DFT results

crystal & system & functional & remark & XPS chemical shift of Hf 4f7/2 from the substrate component [eV] \\
\hline
hydroxylated monoclinic HfO2(001), with 7.6 bridging OH per nm² & surface Hf atom (bonded to 6 O, and to Cl of the adsorbate; 1.1 Å below the adsorbate-free surface's top heavy atom; one of 2 alike) beside intact adsorbed HfCl4, coverage 0.95 per nm² & HSE06 ΔSCF on r2SCAN+rVV10 geometries & its lab check passed, but had no case like this; partly dissociated, with a bond stretched by over 18%; less sure for a transition metal in a compound & -0.05 \\